Calculated properties

With PBEsol on rescaled r2SCAN geometries, we obtain for C bound to the Ti vacancy in TiSi2 (Cmcm, No. 63) (C next to 3 Si and 2 Ti, including the vacancy's formation, C taken from diamond, removed Ti referred to the pure element) (remark: not checked against measurements) an E_sol (no ZPE) of 4.80 eV.
With rev-vdW-DF2//r2SCAN+rVV10, we obtain for the removal of one surface atom as RhH(g) on initially bare Rh(111), after adsorbing 24.1 H per nm² (0.75 nm² cell) (remark: not checked against measurements; a rebuilt layer, which a real surface needn't reach; an upper bound; r2SCAN+rVV10's magnetism here may be an artefact) an E_removal (easiest site found, any ligands from the surface) of 5.32 eV.
With r2SCAN ΔSCF on r2SCAN+rVV10 geometries, we obtain for a surface Ga atom (bonded to 3 O, and to O of the adsorbate; 0.1 Å below the adsorbate-free surface's top heavy atom) beside the adsorbed product of the step H2O → OH* + H* (H2O dissociates at a bond to H) on clean (010) surface of β-Ga2O3 (coverage 0.73 per nm²) (remark: its lab check passed, but had no case like this; the surface is metastable, as it has a lower form; the product may have lower forms) a Ga 2p3/2 CLS relative to the substrate component of 0.76 eV, a Ga 2p3/2 BE shift from the substrate line (initial-state part only) of 0.56 eV and a ΔBE_final(Ga 2p3/2) vs. substrate peak of 0.20 eV.
With DFT-PBEsol, we obtain for the band of the bend of CH bonded to two C and Ir (mixed with the skeletal bend at CH bonded to two C and Ir; rock of CH2 bonded to two C; the 5th highest in wavenumber of 5 such; one mode per cell) at the reacting site after the step O-H* + Ir(MeCp)(chd) → O-Ir(chd)* + MeCpH (chd = 1,3-cyclohexadiene) on α-cristobalite SiO2(101) surface with 4.9 single silanol groups per nm² (1.6 nm² cell) (remark: such values missed their lab check in r2SCAN+rVV10; the product may have lower forms) a harmonic vibrational wavenumber ν̃ of 819 cm⁻¹.
With PBEsol on rescaled r2SCAN geometries, we obtain for Cu2Al3 (P-3m1) (remark: not checked against measurements) a ballistic conductance per cross-sectional area of the bulk crystal for [1-210] transport at 300 K of 0.580 ×10¹⁵ S/m².
Calculations on the (Mg_Al + Mg_Al) complex in AlN (charge 0, spin 1, about Cs symmetry, nucleus: N with 2 Al at 1.87 Å and 2 Mg at 2.02 to 2.19 Å, with the most spin) with hybrid DFT (HSE06) yield a local p-channel spin population (PAW-sphere projection) of 0.461 electrons.
Calculations on an ordered monolayer of the phosphonic acid C8H19O3P (R-PO(OH)2 → RPO3H* + ½ H2, R = octyl) on bare ZrN(100) (3.18 molecules per nm², 1 per cell) with rev-vdW-DF2 yield a no. of gauche bonds in tails of 0 per cell, an average number of bonds between adsorbate and surface, Nb of 2 per molecule and a mean bond length between adsorbate O and surface Zr of 2.21 Å.
Calculations on F-terminated Si(111) (one F per top Si atom) with 5.2 F per nm² additionally adsorbed (1.15 nm² cell) with r2SCAN+rVV10 (remark: a rebuilt layer, which a real surface needn't reach) yield a mean net atomic charge (Bader) of added F with 1 Si neighbors of -0.87 e and a mean bonded F-Si interatomic distance, added F attached to 1 Si of 1.594 Å.